Relaxed structures from a DFT study of an O vacancy in amorphous In-Zn oxide (In:Zn = 5:1)

They can include metastable forms and reference structures, such as a clean host or a free molecule. Learned potentials proposed many of the starting structures, and made any amorphous part.

A periodic cell (In60O101Zn12, charge +2), relaxed in HSE06:
173
Lattice="13.2563 0 0 0 13.2563 0 0 0 13.2563" pbc="T T T"
O 10.183 1.675 0.125
O 2.447 2.016 0.088
In 11.915 6.162 0.179
In 1.603 8.295 0.185
In 0.925 3.477 0.673
O 10.834 11.986 0.698
O 6.419 6.515 0.77
O 11.506 8.257 0.829
O 9.917 5.903 0.948
O 3.162 9.667 0.972
In 11.969 0.576 1.07
O 7.738 3.691 1.104
O 0.355 9.867 1.101
In 4.241 1.336 1.233
In 4.234 5.413 1.237
O 0.765 13.07 1.226
O 2.85 7.008 1.267
Zn 9.63 8.714 1.337
In 1.883 11.308 1.384
In 6.37 11.188 1.509
O 2.405 4.33 1.834
O 13.072 2.259 1.938
O 12.957 5.112 1.938
In 9.298 2.362 1.958
O 4.914 3.359 1.954
O 5.293 12.939 2.331
Zn 1.429 5.963 2.55
In 3.697 8.505 2.576
O 10.533 0.7 2.703
O 5.752 9.306 2.717
O 7.96 11.786 2.652
In 6.695 7.193 2.754
O 8.636 7.86 2.799
In 12.344 8.684 2.773
In 10.046 11.79 2.767
O 3.042 1.358 2.934
O 10.524 9.767 2.917
In 9.613 5.819 3.001
O 4.754 6.555 3.045
O 0.84 7.719 3.024
In 0.97 0.843 3.133
O 7.653 1.841 3.148
In 6.677 3.666 3.075
O 10.29 3.823 3.123
O 2.52 11.291 3.342
In 12.329 3.715 3.37
O 7.625 5.447 3.54
In 3.357 3.468 3.569
O 12.816 12.529 3.578
In 6.989 0.001 3.754
O 11.04 7.116 4.014
In 3.812 12.807 4.067
O 2.485 5.342 4.294
O 12.897 1.974 4.538
O 5.178 3.835 4.582
O 3.113 8.576 4.55
In 9.576 8.693 4.608
In 11.41 0.418 4.745
In 0.878 11.372 4.711
O 12.985 9.529 4.777
In 6.032 9.703 4.786
O 5.5 11.664 4.838
O 10.234 12.007 4.822
Zn 1.227 8.146 4.891
O 1.89 0.006 4.988
In 3.915 6.713 5.043
O 8.011 9.886 5.179
O 2.216 2.838 5.314
O 12.647 4.696 5.306
O 4.83 0.806 5.468
O 7.821 0.029 5.642
O 5.654 7.873 5.563
In 1.453 4.728 6.035
In 11.515 6.41 5.969
O 7.97 3.606 6.072
In 0.793 1.313 6.23
O 10.538 1.746 6.173
O 9.428 7.005 6.197
In 6.014 4.439 6.317
In 8.964 11.412 6.339
O 1.404 6.819 6.378
Zn 11.667 3.361 6.533
In 3.631 2.016 6.581
O 10.224 9.625 6.58
O 12.638 12.992 6.62
In 8.483 1.744 6.719
O 1.197 10.673 6.659
In 5.921 12.741 6.719
In 12.32 9.799 6.811
O 4.281 5.846 6.902
In 8.85 5.133 7.189
O 12.192 7.78 7.337
O 6.978 5.877 7.4
O 10.891 4.881 7.455
O 12.921 2.423 7.646
O 4.924 3.2 7.575
In 5.611 7.42 7.66
O 7.288 11.489 7.685
O 2.272 1.053 7.815
In 2.829 10.298 7.829
O 2.006 4.034 7.921
In 9.026 8.244 7.875
O 4.444 11.743 7.909
In 11.323 0.759 8.041
O 6.925 0.95 7.984
O 9.974 12.178 8.168
Zn 0.46 12.262 8.182
In 0.668 7.125 8.268
O 7.07 8.668 8.417
O 4.278 8.911 8.442
O 9.479 1.52 8.687
In 3.723 4.833 8.739
O 12.509 10.702 8.712
O 7.579 3.694 9.04
O 1.548 8.797 9.04
O 9.153 6.246 9.084
In 6.089 10.41 9.088
In 1.152 2.23 9.208
In 5.94 2.324 9.205
In 8.248 12.944 9.233
O 1.918 11.535 9.299
O 12.921 0.484 9.405
O 13.017 5.786 9.493
O 5.347 6.177 9.59
O 9.675 9.073 9.62
In 11.007 5.416 9.711
In 10.685 10.816 9.721
In 3.645 12.69 9.729
In 7.311 5.632 9.991
O 5.315 0.572 10.192
O 4.561 3.524 10.161
O 2.682 6.202 10.172
In 3.278 8.254 10.198
In 8.868 2.765 10.38
In 0.586 10.221 10.447
O 7.539 11.315 10.368
O 4.53 10.855 10.508
O 10.729 3.529 10.576
O 2.451 0.889 10.707
O 1.653 3.458 10.816
O 10.437 12.442 11.02
O 8.108 0.963 11.08
In 0.925 5.357 11.137
Zn 12.261 13.1 11.083
O 11.858 9.643 11.226
Zn 4.469 5.948 11.354
In 9.74 8.104 11.421
In 3.49 2.606 11.608
O 10.861 6.422 11.563
O 7.631 4.196 11.65
O 7.814 7.046 11.659
O 2.138 9.361 11.67
Zn 6.331 0.289 11.822
O 4.533 7.904 11.822
O 0.212 11.759 11.922
Zn 11.671 2.79 12.055
Zn 7.696 10.621 12.121
O 12.744 1.213 12.417
In 4.024 10.339 12.418
In 1.518 0.204 12.476
O 12.826 4.275 12.57
O 4.544 4.564 12.644
O 0.537 6.777 12.604
Zn 6.29 7.951 12.636
In 9.302 13.166 12.592
O 5.289 1.722 12.757
O 9.117 9.48 12.867
Zn 6.269 3.401 12.965
O 6.056 9.949 13.112
In 11.98 10.381 13.12
O 7.402 12.409 13.1
In 8.177 5.508 13.204
O 3.174 12.219 13.171

A periodic cell (In60O101Zn12, charge +2), relaxed in r2SCAN:
173
Lattice="13.2563 0 0 0 13.2563 0 0 0 13.2563" pbc="T T T"
In 8.014 5.527 0.029
In 11.507 10.013 0.038
In 11.877 6.111 0.136
In 1.499 8.382 0.122
O 3.171 12.419 0.146
O 9.914 1.476 0.203
O 2.369 2.005 0.153
In 1.028 3.597 0.723
O 10.702 11.939 0.659
In 11.796 0.646 0.868
In 3.833 5.748 0.925
O 7.29 7.332 0.938
O 3.039 9.71 0.911
O 9.833 5.958 1.041
O 11.545 8.011 1.005
O 0.54 12.989 1.108
In 4.136 1.047 1.185
O 7.768 3.635 1.172
O 0.203 9.811 1.163
Zn 9.331 8.11 1.261
In 6.362 11.165 1.517
In 1.695 11.302 1.454
O 2.297 7.219 1.699
O 13.016 2.307 1.827
O 2.552 4.343 1.934
In 9.289 2.287 2.038
O 13.046 5.184 2.067
O 4.917 2.75 2.224
O 5.277 12.849 2.393
O 7.965 11.858 2.612
O 4.695 6.741 2.665
In 3.624 8.798 2.691
O 10.673 0.651 2.753
Zn 1.436 5.84 2.809
In 12.308 8.591 2.812
O 5.703 9.474 2.752
In 10.043 11.75 2.758
In 0.827 0.79 2.92
O 2.867 1.052 2.945
In 6.611 3.644 2.998
In 6.712 7.239 2.966
O 10.596 9.772 2.965
O 8.741 7.759 3.127
O 10.299 3.773 3.155
In 9.628 5.759 3.152
O 2.658 10.978 3.302
O 7.715 1.901 3.354
In 12.335 3.644 3.362
In 3.392 3.27 3.555
O 7.566 5.378 3.606
O 13.062 12.36 3.702
In 6.962 0.045 3.759
O 11.263 7.054 4.082
In 3.829 12.729 4.135
O 2.341 5.234 4.42
O 13.048 1.817 4.48
O 5.073 4.33 4.507
O 0.027 9.156 4.519
O 3.085 8.269 4.623
In 9.767 8.707 4.676
In 1.051 11.068 4.729
In 11.548 0.314 4.752
In 4.084 6.405 4.757
In 6.193 9.754 4.788
O 10.332 11.959 4.833
O 5.544 11.684 4.926
O 5.881 7.735 5.183
O 8.145 9.909 5.219
O 2.358 2.643 5.28
O 12.594 4.533 5.26
O 4.893 0.953 5.447
O 2.184 12.701 5.424
Zn 1.4 8.087 5.454
O 7.902 0.036 5.624
O 8.141 3.66 6.039
In 1.046 1.049 6.111
In 1.333 4.405 6.135
In 11.797 6.392 6.082
O 10.658 1.656 6.212
In 6.228 4.528 6.186
O 9.618 6.963 6.211
In 9.027 11.446 6.35
O 0.912 6.508 6.488
Zn 11.718 3.266 6.583
O 10.384 9.649 6.58
O 1.279 9.95 6.561
In 8.548 1.763 6.678
In 3.774 2.177 6.746
In 5.95 12.858 6.718
O 12.772 12.919 6.716
O 4.34 6.046 6.831
In 12.405 9.73 7.069
O 0.166 2.633 7.256
In 9.001 5.138 7.253
O 11.04 4.825 7.519
O 7.078 5.902 7.451
In 5.715 7.491 7.476
O 5.184 3.393 7.598
O 12.151 7.769 7.676
O 7.336 11.614 7.664
O 2.459 3.789 7.841
O 2.532 0.933 7.9
O 6.95 1.077 7.941
In 9.191 8.226 7.851
In 2.871 10.23 7.901
O 4.534 11.673 7.901
In 11.266 0.6 8.035
O 7.175 8.772 8.116
O 10.01 12.117 8.192
Zn 0.493 12.41 8.394
In 0.753 7.06 8.511
O 4.435 8.935 8.586
O 9.503 1.511 8.699
In 3.922 4.991 8.664
O 12.565 10.829 8.827
In 6.141 10.433 8.945
In 1.274 2.246 9.043
O 7.794 3.742 9.075
O 9.238 6.315 9.101
O 1.65 8.827 9.118
O 2.006 11.586 9.229
In 8.253 13.008 9.216
In 6.093 2.492 9.275
O 12.893 0.697 9.36
In 3.681 12.87 9.549
O 13.097 5.625 9.62
O 9.729 9.057 9.626
In 11.085 5.44 9.745
O 2.504 6.265 9.704
O 5.354 6.292 9.65
In 10.685 10.809 9.866
In 7.365 5.645 9.969
O 5.361 0.72 10.075
O 7.742 11.208 10.236
O 4.636 3.731 10.343
In 3.451 8.051 10.303
O 10.948 3.471 10.444
In 9.048 2.757 10.526
In 0.649 10.22 10.5
O 2.537 0.968 10.711
O 4.836 11.17 10.685
O 1.221 3.292 10.786
O 10.409 12.545 10.982
Zn 12.253 13.106 11.049
O 8.055 0.971 11.066
In 1.161 5.393 11.249
O 11.963 9.741 11.305
Zn 12.476 2.936 11.432
In 9.528 8.014 11.372
Zn 4.739 5.538 11.484
In 3.318 2.748 11.643
O 10.729 6.369 11.607
O 7.639 7.048 11.561
O 2.308 9.407 11.623
O 7.769 4.138 11.68
O 0.421 11.926 11.678
Zn 6.224 0.527 11.791
Zn 6.765 10.985 11.765
O 4.381 7.47 12.125
O 12.732 1.258 12.321
In 1.487 0.287 12.439
O 2.91 4.835 12.411
O 0.434 6.98 12.414
In 3.873 10.611 12.444
In 9.146 12.983 12.599
O 5.145 1.851 12.732
O 12.925 4.396 12.651
Zn 6.178 7.943 12.742
O 9.469 9.319 12.993
O 7.12 12.474 13.044
Zn 6.377 3.287 13.054
O 5.854 9.96 13.097
O 5.617 5.12 13.216

A periodic cell (In60O101Zn12, charge +2), relaxed in HSE06:
173
Lattice="13.2563 0 0 0 13.2563 0 0 0 13.2563" pbc="T T T"
In 8.021 5.526 0.027
In 11.517 10.005 0.036
O 2.361 2.011 0.15
In 11.889 6.132 0.107
In 1.492 8.375 0.136
O 9.918 1.449 0.23
O 3.154 12.398 0.156
O 10.706 11.918 0.674
In 1.01 3.584 0.751
In 11.8 0.626 0.887
In 3.835 5.696 0.939
O 7.294 7.322 0.929
O 3.031 9.69 0.932
O 9.846 5.968 1.015
O 11.578 8.008 1.026
O 0.543 12.981 1.125
In 4.131 1.071 1.203
O 7.77 3.644 1.169
Zn 9.329 8.098 1.247
O 0.211 9.816 1.152
In 6.355 11.179 1.515
In 1.701 11.297 1.459
O 2.337 7.179 1.659
O 13.019 2.288 1.845
O 2.566 4.306 1.932
In 9.296 2.29 2.033
O 13.079 5.149 2.088
O 4.923 2.756 2.255
O 5.286 12.865 2.393
O 7.958 11.848 2.615
O 4.72 6.721 2.666
In 3.657 8.75 2.666
O 5.708 9.475 2.744
O 10.674 0.64 2.755
Zn 1.47 5.822 2.804
In 12.293 8.616 2.829
In 10.034 11.751 2.763
In 0.831 0.78 2.934
O 2.865 1.053 2.947
In 6.628 3.642 2.999
In 6.73 7.221 2.954
O 10.596 9.785 3.007
O 10.316 3.781 3.12
In 9.647 5.764 3.117
O 8.747 7.758 3.121
O 7.717 1.892 3.321
O 2.647 11.017 3.305
In 12.34 3.636 3.369
In 3.411 3.281 3.58
O 7.6 5.374 3.557
In 6.976 0.043 3.75
O 13.058 12.373 3.728
O 11.254 7.054 4.092
In 3.825 12.736 4.139
O 2.382 5.223 4.42
O 13.038 1.816 4.481
O 5.113 4.334 4.516
O 0.051 9.167 4.5
O 3.08 8.235 4.573
In 9.757 8.699 4.684
In 1.058 11.083 4.727
In 11.539 0.319 4.752
In 4.112 6.405 4.765
In 6.206 9.762 4.765
O 10.294 11.995 4.832
O 5.537 11.68 4.919
O 5.87 7.761 5.186
O 8.146 9.897 5.231
O 2.358 2.649 5.28
O 12.606 4.545 5.256
Zn 1.41 8.1 5.448
O 2.167 12.73 5.411
O 4.857 0.934 5.484
O 7.878 0.057 5.62
In 1.022 1.059 6.11
O 8.136 3.647 6.075
In 1.345 4.413 6.124
In 11.804 6.395 6.076
O 10.652 1.654 6.223
In 6.217 4.487 6.223
O 9.629 6.994 6.232
In 9.023 11.442 6.346
O 0.942 6.507 6.489
Zn 11.721 3.271 6.578
O 10.395 9.657 6.583
O 1.284 9.967 6.556
In 8.543 1.754 6.699
In 5.947 12.852 6.71
O 12.761 12.935 6.724
In 3.735 2.153 6.761
O 4.355 6.038 6.834
In 12.41 9.733 7.082
O 0.171 2.653 7.245
In 9.003 5.168 7.222
O 7.086 5.898 7.405
O 11.03 4.839 7.501
In 5.724 7.475 7.479
O 5.154 3.356 7.597
O 12.191 7.771 7.641
O 7.327 11.599 7.63
O 2.452 3.804 7.835
O 2.481 0.943 7.91
In 9.178 8.243 7.859
In 2.866 10.24 7.909
O 4.53 11.681 7.92
In 11.248 0.578 8.027
O 6.944 1.056 7.953
O 7.167 8.758 8.129
O 9.991 12.108 8.201
Zn 0.495 12.435 8.411
In 0.767 7.056 8.504
O 4.425 8.936 8.572
O 9.495 1.494 8.696
In 3.917 4.984 8.665
O 12.569 10.834 8.825
In 6.128 10.433 8.915
In 1.25 2.268 9.031
O 7.746 3.715 9.097
O 9.233 6.293 9.094
O 1.642 8.832 9.12
O 2.01 11.588 9.228
In 8.235 12.997 9.21
In 6.059 2.472 9.273
O 12.862 0.717 9.351
O 13.092 5.659 9.633
O 5.387 6.237 9.624
O 9.746 9.056 9.627
In 3.685 12.853 9.596
In 11.085 5.435 9.738
O 2.513 6.275 9.706
In 10.705 10.804 9.868
In 7.378 5.622 9.982
O 5.36 0.713 10.096
O 7.674 11.219 10.207
O 4.604 3.708 10.333
In 3.425 8.081 10.288
In 9.033 2.754 10.504
O 10.922 3.484 10.459
In 0.657 10.239 10.506
O 2.543 0.96 10.735
O 4.795 11.156 10.702
O 1.203 3.294 10.771
O 10.413 12.511 11.001
O 8.077 0.968 11.065
Zn 12.251 13.121 11.051
In 1.161 5.391 11.249
O 11.986 9.766 11.31
In 9.531 8.004 11.36
Zn 12.456 2.942 11.457
Zn 4.712 5.565 11.468
In 3.298 2.748 11.641
O 10.758 6.39 11.583
O 7.663 7.037 11.557
O 2.286 9.405 11.641
O 7.783 4.148 11.685
Zn 6.696 11.04 11.748
O 0.435 11.954 11.653
Zn 6.246 0.571 11.811
O 4.416 7.521 12.045
O 12.719 1.256 12.342
O 2.915 4.844 12.394
O 0.448 6.97 12.426
In 1.485 0.288 12.456
In 3.854 10.591 12.465
In 9.158 12.982 12.6
O 12.937 4.401 12.667
Zn 6.194 7.953 12.724
O 5.141 1.862 12.758
O 9.506 9.289 12.981
O 7.143 12.479 13.04
Zn 6.369 3.315 13.053
O 5.84 9.986 13.111
O 5.6 5.141 13.203

A periodic cell (In60O101Zn12, charge +2), relaxed in r2SCAN:
173
Lattice="13.2563 0 0 0 13.2563 0 0 0 13.2563" pbc="T T T"
O 2.636 1.831 0.014
O 10.266 1.716 0.095
In 1.587 8.186 0.121
In 11.883 6.169 0.198
In 1.094 3.219 0.442
O 2.509 6.375 0.516
O 10.849 12.029 0.667
O 6.517 6.55 0.76
O 11.502 8.278 0.832
O 3.151 9.449 0.921
O 9.904 6.01 1.014
In 12.027 0.57 1.055
O 7.804 3.725 1.058
In 4.207 5.389 1.124
O 0.33 9.86 1.055
O 0.855 13.04 1.214
In 4.37 1.378 1.263
In 1.9 11.203 1.32
Zn 9.641 8.709 1.37
In 6.42 11.224 1.487
O 13.121 2.278 1.874
In 9.339 2.402 1.943
O 2.304 4.121 1.861
O 4.918 3.391 1.986
O 12.821 5.424 2.054
Zn 1.448 5.935 2.285
O 5.327 12.953 2.339
O 10.582 0.738 2.696
O 4.544 6.838 2.72
In 12.483 8.638 2.713
O 5.716 9.48 2.714
O 7.993 11.842 2.677
In 6.644 7.284 2.756
O 1.262 7.879 2.757
O 8.624 7.954 2.845
In 3.567 8.893 2.842
In 10.085 11.807 2.765
O 10.626 9.804 2.887
O 3.106 1.336 2.955
In 6.725 3.773 3.007
In 1.037 0.859 3.107
O 7.658 1.919 3.147
O 10.307 3.857 3.114
In 9.651 5.89 3.06
In 12.375 3.765 3.257
O 2.629 11.071 3.31
O 7.628 5.538 3.54
O 12.89 12.531 3.542
In 3.353 3.468 3.57
In 7.021 0.073 3.774
O 11.175 7.192 3.98
In 3.874 12.75 4.035
O 2.458 5.404 4.175
O 13.031 1.964 4.504
O 5.145 4.319 4.471
In 9.713 8.749 4.589
In 11.491 0.461 4.724
O 13.074 9.447 4.699
In 0.889 11.335 4.685
In 4.13 6.545 4.807
Zn 1.325 8.084 4.766
In 6.203 9.724 4.756
O 10.329 12.043 4.822
O 3.214 8.499 4.854
O 5.524 11.644 4.883
O 2.002 13.193 4.998
O 12.592 4.576 5.229
O 5.938 7.731 5.205
O 8.148 9.959 5.191
O 5.016 0.872 5.319
O 2.319 2.899 5.413
O 7.898 0.039 5.659
In 1.386 4.811 5.856
O 8.01 3.623 6
In 11.715 6.46 5.968
O 0.666 6.833 6.064
O 9.554 6.997 6.114
O 10.609 1.764 6.182
In 0.88 1.343 6.252
In 6.086 4.48 6.283
In 9.086 11.44 6.363
In 3.756 1.889 6.545
Zn 11.733 3.36 6.56
O 10.372 9.642 6.564
O 1.177 10.652 6.64
O 12.73 13.035 6.623
In 8.523 1.775 6.719
In 5.993 12.732 6.712
O 4.373 5.974 6.814
In 12.476 9.599 6.869
In 8.958 5.163 7.11
O 7.067 5.883 7.417
O 4.888 3.284 7.491
O 10.979 4.875 7.472
In 5.73 7.484 7.454
O 13.035 2.466 7.712
O 12.048 7.715 7.679
In 2.879 10.241 7.734
O 7.369 11.524 7.73
O 4.396 11.841 7.794
O 2.342 1.194 7.869
O 1.839 4.993 7.854
In 9.243 8.223 7.855
In 11.366 0.773 8.038
O 6.906 0.979 7.99
Zn 0.477 12.182 8.146
In 0.718 6.85 8.244
O 7.2 8.696 8.212
O 10.059 12.201 8.166
O 4.419 8.951 8.347
O 9.495 1.53 8.669
In 3.749 4.98 8.671
O 12.568 10.651 8.73
O 1.634 8.641 8.861
O 7.617 3.723 8.979
O 9.232 6.289 9.037
In 5.949 2.412 9.15
In 6.216 10.343 9.098
O 1.95 11.452 9.243
In 8.316 12.966 9.247
O 12.922 0.402 9.426
In 1.067 2.061 9.421
O 5.354 6.271 9.543
O 9.537 9.187 9.646
In 11.046 5.401 9.732
O 13.038 5.714 9.667
In 10.736 10.819 9.714
In 3.679 12.639 9.665
In 7.346 5.718 9.899
O 4.519 3.592 10.058
In 3.36 8.197 10.088
O 5.168 0.759 10.281
O 2.773 6.166 10.317
In 8.899 2.806 10.365
In 0.613 10.097 10.406
O 4.616 10.853 10.449
O 7.515 11.402 10.427
O 10.815 3.459 10.545
O 2.412 0.785 10.662
O 1.696 3.396 10.936
O 10.434 12.481 10.987
O 8.117 0.994 11.072
Zn 12.27 13.066 11.135
O 11.806 9.568 11.196
In 1.011 5.393 11.29
Zn 4.527 5.945 11.37
In 9.824 8.137 11.397
In 3.663 2.436 11.497
O 7.721 4.249 11.58
O 10.653 6.285 11.641
O 7.834 7.122 11.586
O 2.179 9.282 11.574
Zn 6.363 0.261 11.774
O 4.631 7.986 11.753
O 0.202 11.678 11.885
Zn 11.683 2.804 12.101
Zn 7.786 10.62 12.133
In 1.591 0.042 12.443
O 12.863 1.23 12.4
O 0.232 7.017 12.363
In 4.101 10.171 12.356
O 4.742 4.508 12.589
Zn 6.359 7.961 12.632
In 9.326 13.197 12.599
O 12.873 4.265 12.674
O 5.439 1.72 12.781
Zn 6.411 3.413 12.891
O 9.244 9.548 12.882
In 8.272 5.583 13.129
O 6.147 9.938 13.099
In 11.898 10.308 13.115
O 3.215 12.026 13.109
O 7.426 12.428 13.106

A periodic cell (In60O101Zn12, charge +2), relaxed in HSE06:
173
Lattice="13.2563 0 0 0 13.2563 0 0 0 13.2563" pbc="T T T"
O 2.519 1.988 0.012
O 10.226 1.697 0.087
In 11.955 6.14 0.156
In 1.581 8.264 0.243
In 0.991 3.436 0.649
O 6.634 6.607 0.71
O 10.845 12.015 0.656
O 11.52 8.276 0.771
In 12.002 0.574 1.044
O 10.017 5.836 0.963
O 3.173 9.625 0.95
O 7.794 3.73 1.08
O 0.349 9.913 1.06
In 4.296 1.423 1.239
In 4.291 5.357 1.214
O 2.958 6.959 1.185
O 0.801 13.051 1.216
Zn 9.665 8.77 1.308
In 1.922 11.274 1.374
In 6.401 11.245 1.465
O 2.463 4.285 1.816
O 13.117 2.232 1.905
In 9.326 2.399 1.922
O 13.022 5.082 1.911
O 4.966 3.362 2.015
O 5.309 12.977 2.315
Zn 1.484 5.966 2.444
In 3.809 8.449 2.493
O 7.968 11.844 2.639
O 10.572 0.728 2.673
In 6.827 7.221 2.688
O 0.938 7.801 2.725
In 12.377 8.726 2.706
O 5.825 9.315 2.666
In 10.052 11.83 2.743
O 8.757 7.882 2.787
O 3.069 1.398 2.94
O 4.897 6.527 2.939
O 10.572 9.825 2.873
In 9.722 5.841 3.008
In 1.021 0.83 3.12
O 7.69 1.888 3.145
In 6.752 3.732 3.086
O 10.325 3.814 3.119
In 12.358 3.681 3.323
O 2.528 11.315 3.342
O 7.729 5.487 3.543
In 3.408 3.489 3.595
O 12.865 12.547 3.573
In 7.008 0.059 3.752
O 11.174 7.161 3.972
In 3.856 12.796 4.029
O 2.555 5.415 4.212
O 12.984 1.955 4.514
O 3.203 8.462 4.471
O 5.224 3.996 4.587
Zn 1.305 8.169 4.646
In 9.68 8.716 4.587
In 11.456 0.448 4.716
O 13.045 9.535 4.707
In 6.135 9.717 4.721
In 0.894 11.405 4.728
O 5.527 11.655 4.826
O 10.258 12.063 4.793
In 4.146 6.638 4.925
O 1.978 0.04 5.027
O 8.104 9.929 5.116
O 12.626 4.596 5.234
O 4.947 0.829 5.374
O 2.281 2.948 5.41
O 5.8 7.871 5.479
O 7.851 0.048 5.644
In 1.415 4.864 5.862
In 11.739 6.476 5.939
O 0.723 6.889 6
O 8.002 3.612 6.059
O 9.549 7.032 6.118
In 0.837 1.363 6.243
O 10.586 1.752 6.174
In 9.029 11.414 6.317
In 6.059 4.429 6.386
In 3.706 1.923 6.518
O 10.321 9.645 6.538
Zn 11.718 3.365 6.558
O 1.224 10.644 6.643
O 12.707 13.017 6.6
In 8.5 1.754 6.72
In 5.966 12.717 6.696
In 12.431 9.646 6.814
O 4.378 5.91 6.858
In 8.961 5.193 7.056
O 10.978 4.909 7.424
O 7.075 5.877 7.411
O 4.817 3.248 7.57
In 5.709 7.448 7.596
O 12.081 7.752 7.585
O 12.994 2.442 7.701
O 7.341 11.496 7.674
O 2.312 1.176 7.834
In 9.172 8.229 7.848
In 2.87 10.247 7.807
O 1.835 5.097 7.856
O 4.442 11.776 7.862
In 11.328 0.731 7.997
O 6.881 0.955 7.991
Zn 0.464 12.165 8.119
O 10.019 12.176 8.14
In 0.717 6.931 8.178
O 7.172 8.69 8.318
O 4.362 8.919 8.42
O 9.479 1.501 8.655
In 3.711 4.936 8.741
O 12.556 10.636 8.697
O 1.617 8.664 8.922
O 7.556 3.678 9.009
O 9.225 6.252 9.013
In 6.146 10.372 9.065
In 5.912 2.369 9.179
In 8.284 12.943 9.213
O 1.931 11.471 9.261
O 12.874 0.368 9.387
In 1.04 1.974 9.362
O 5.387 6.224 9.548
O 13 5.879 9.646
O 9.616 9.135 9.618
In 11.038 5.414 9.703
In 10.731 10.805 9.676
In 3.662 12.629 9.71
In 7.371 5.665 9.905
O 4.562 3.604 10.146
In 3.308 8.199 10.163
O 5.144 0.734 10.282
In 8.881 2.783 10.338
O 2.798 6.158 10.367
In 0.607 10.118 10.405
O 7.478 11.389 10.369
O 10.771 3.489 10.522
O 4.569 10.855 10.475
O 1.742 3.415 10.646
O 2.38 0.773 10.683
O 8.111 0.979 11.047
O 10.408 12.423 10.98
In 0.987 5.301 11.141
Zn 12.24 13.028 11.1
O 11.836 9.587 11.197
Zn 4.588 5.977 11.371
In 9.833 8.14 11.396
In 3.569 2.445 11.48
O 7.741 4.225 11.595
O 10.79 6.36 11.601
O 7.887 7.075 11.559
O 2.128 9.271 11.636
Zn 6.346 0.313 11.793
O 4.643 8.006 11.762
O 0.203 11.69 11.875
Zn 11.675 2.769 12.039
Zn 7.73 10.648 12.094
O 12.777 1.173 12.369
In 4.056 10.24 12.371
In 1.533 0.122 12.485
O 12.901 4.205 12.533
O 0.574 6.716 12.648
Zn 6.409 7.989 12.576
In 9.319 13.193 12.567
O 4.758 4.608 12.653
O 5.361 1.757 12.768
O 9.147 9.514 12.837
Zn 6.385 3.431 12.913
In 8.314 5.552 13.121
O 6.097 9.987 13.095
In 11.98 10.384 13.078
O 3.171 12.124 13.107
O 7.427 12.445 13.081
